C16H15N3O (P-1, no. 2) was studied in r2SCAN+rVV10, where its energy above the convex hull equals 170 meV/atom, its atomisation energy per atom equals 5.10 eV/atom and its calculated density equals 1.36 g/cc.